At the ωB97M-V without VV10//ωB97X-D3(BJ) level, gaseous AlMe3(py) (name: trimethyl(pyridine)aluminium) shows a dipole moment of 6.76 D.

According to PBE0-D3(BJ), gaseous MoF4Cl has a dipole moment of 0.16 D, a HOMO energy of -7.96 eV, a theoretical HOMO-LUMO gap of 3.33 eV, a zero-point energy of 27.7 kJ/mol, a standard entropy at 298 K of 368 J/(mol K) and a harmonic wavenumber of the strongest infrared band of 740 cm-1.

According to PBE0-D3(BJ), gaseous [ZnCl(OEt)]2 has a dipole moment of 0.03 D, a HOMO energy of -8.18 eV, a theoretical HOMO-LUMO gap of 6.95 eV, a zero-point energy of 378.7 kJ/mol, a standard entropy at 298 K of 536 J/(mol K) and a harmonic wavenumber of the strongest infrared band of 1106 cm-1.

At the ωB97M-V without VV10//ωB97X-D3(BJ) level, gaseous CoClBr2 (name: dibromochlorocobalt) shows a dipole moment of 0.36 D.

According to ωB97M-V without VV10//ωB97X-D3(BJ), gaseous BI (name: boron monoiodide) has a dipole moment of 1.33 D.

At the PBE0-D3(BJ) level, gaseous GeMe3Br shows a dipole moment of 2.99 D, a HOMO energy of -7.69 eV, a theoretical HOMO-LUMO gap of 7.28 eV, a zero-point energy of 291.5 kJ/mol, a standard entropy at 298 K of 392 J/(mol K) and a harmonic wavenumber of the strongest infrared band of 850 cm-1.

According to scalar-relativistic r2SCAN, the hydrogen–barium neutral-atom pair in isolation (lowest electronic state found, positive if the Ba end is positive) has a dipole moment (0.6 Å apart) of -0.13 D, a dipole moment (0.7 Å apart) of 0.27 D, a dipole moment (0.8 Å apart) of 0.47 D, a dipole moment (0.9 Å apart) of 0.52 D, a dipole moment (1 Å apart) of 0.52 D and a dipole moment (1.1 Å apart) of 0.59 D.

According to PBE0-D3(BJ), gaseous TiCl3(StBu) has a dipole moment of 3.33 D, a HOMO energy of -7.69 eV, a theoretical HOMO-LUMO gap of 4.36 eV, a zero-point energy of 336.6 kJ/mol, a standard entropy at 298 K of 486 J/(mol K) and a harmonic wavenumber of the strongest infrared band of 488 cm-1.